Formula; Case; Theory; Remark; Ge-F distance at the transition state (a bond that the reaction forms) [Å]; Scissile Si–F bond length in the transition structure [Å]; Scissile Si–Ge bond length in the transition structure [Å]
Ge(111) with a single hydrogen atom chemisorbed on each first-layer germanium atom; etch step (*Ge)SiH2F → *GeF + SiH2(g) (SiH2 leaving), 1.25 nm² cell; r²SCAN+rVV10; "other bonds change too; the saddle covers only part of the step"; 2.06; 1.79; 2.96